{"compound": "Sn5PbS2Se4", "space_group": "C2/m", "method": "DFT-r2SCAN", "remark": "doubtful: the cell and its end members may not have kept one structure", "E_mix (ref. Pb3SSe2 and Sn3SSe2, both Immm) [meV atom⁻¹]": 1.903}